LaF3(0001), reaction La* + F* + H2(g) → LaH* + HF(g) at a top La atom (originally bonded to 9 F), 1.33 nm² cell / r²SCAN+rVV10 (remark: not checked against measurements) / ΔE_uptake of the ligand 2.30 eV
fluorinated Y2O3(111) surface of the bixbyite phase at a F coverage of 3.1 nm⁻², reaction Y(CH3)* + F* + Al(CH3)3(g) → Y(CH3)2* + AlF(CH3)2(g) at a top Y atom (originally bonded to 3 O and 3 F), 1.94 nm² cell / ωB97M-V//r²SCAN+rVV10 (remark: not checked against measurements; a state may be metastable) / ΔE_uptake of the ligand 0.89 eV
α-AlF3(01-12) carrying one AlF3 adspecies, reaction Al(acac)* + F* + Hacac(g) → Al(acac)2* + HF(g) at the added Al atom (originally bonded to 5 F), 1.92 nm² cell / r²SCAN+rVV10 (remark: not checked against measurements; a state may be metastable) / ΔE_uptake of the ligand -0.58 eV
amorphous Al2O3 with 7.2 F per nm², reaction AlH2* + F* + H2(g) → AlH3* + HF(g) at a top Al atom (originally bonded to 2 O and 2 F), 1.11 nm² cell / RPBE//r²SCAN+rVV10 (remark: not checked against measurements; a state may be metastable; one patch of a glass that a learned potential made; the surface is metastable, as it has a lower form) / ΔE_uptake of the ligand 2.04 eV
SnF4(001), reaction Sn* + TMEDA(g) → Sn(TMEDA)* (TMEDA = tetramethylethylenediamine) at a top Sn atom (originally bonded to 6 F), 1.65 nm² cell / HSE06-D3(BJ)//r²SCAN+rVV10 (remark: not checked against measurements) / ΔE_uptake of the ligand -1.64 eV
(001) surface of CuCl2, reaction Cu(HCOO)* + Cl* + HCOOH(g) → Cu(HCOO)2* + HCl(g) at a top Cu atom (originally bonded to 4 Cl), 1.67 nm² cell / rev-vdW-DF2//r²SCAN+rVV10 (remark: not checked against measurements; a lower magnetic state may exist; a state may be metastable; its electronic state is in doubt) / ΔE_uptake of the ligand 0.61 eV
fluorinated m-HfO2(-111), F areal density 18.3 × 10¹⁴ cm⁻², reaction HfCl* + F* + SiCl4(g) → HfCl2* + SiFCl3(g) at a top Hf atom (originally bonded to already come out onto the surface, 6.3 Å from its site, and has 6 F), in a rebuilt form of the surface, 1.31 nm² cell / ωB97M-V//r²SCAN+rVV10 (remark: not checked against measurements; the surface has many rebuilt forms, and lower ones may exist; the surface is metastable, as it has a lower form) / ΔE_uptake of the ligand -0.29 eV
a-HfOF2, reaction Hf* + F* + SiCl4(g) → HfCl* + SiFCl3(g) at a top Hf atom (originally bonded to 6 F), 1.39 nm² cell / RPBE//r²SCAN+rVV10 (remark: not checked against measurements; one site of one small amorphous model) / ΔE_uptake of the ligand -0.16 eV
amorphous HfO2 with 6.7 F per nm², reaction HfCl* + F* + HCl(g) → HfCl2* + HF(g) at a top Hf atom (originally bonded to 5 F and 1 O), 1.19 nm² cell / r²SCAN+rVV10 (remark: not checked against measurements; a state may be metastable; one patch of a glass that a learned potential made; the surface is metastable, as it has a lower form) / ΔE_uptake of the ligand 0.26 eV
fluorinated β-Ga2O3(010), with 11.6 F per nm², reaction Ga* + F* + CH3COOH(g) → Ga(CH3COO)* + HF(g) at a top Ga atom (originally bonded to 3 F and 2 O), 1.37 nm² cell / HSE06-D3(BJ)//r²SCAN+rVV10 (remark: not checked against measurements; the surface is metastable, as it has a lower form) / ΔE_uptake of the ligand -1.16 eV
β-phase ZrF4(-111), reaction Zr(CH3)3* + F* + Al(CH3)3(g) → Zr(CH3)4* + AlF(CH3)2(g) at a top Zr atom (originally bonded to 6 F), 1.80 nm² cell / ωB97M-V//r²SCAN+rVV10 (remark: not checked against measurements) / ΔE_uptake of the ligand 1.66 eV
fluorinated w-ZnO(10-10) (11.9 F/nm²), reaction Zn* + PMe3(g) → Zn(PMe3)* at a top Zn atom (originally bonded to 4 F and 1 O), 1.34 nm² cell / RPBE//r²SCAN+rVV10 (remark: not checked against measurements; a state may be metastable; the surface is metastable, as it has a lower form) / ΔE_uptake of the ligand 0.20 eV